formula & system & method & remark & minimum non-bonding separation of adsorbate H from surface Ru [Å] & maximum adsorption-induced C–H bond length change [Å] & maximum adsorption-induced Si–N bond length change [Å] \\
\hline
SiMe3(NEt2) adsorbed on Ru(0001), with a full layer of H in fcc hollows & coverage 0.99 per nm², intact & r2SCAN+rVV10 & at best metastable, as a reacted form is lower in r2SCAN+rVV10 & 2.69 & 0.016 & 0.015 \\